DFT results

SiGe3 in P3m1 by PET-OMAD-S (machine-learned potential) => average volume per atom 22.0 Å3/atom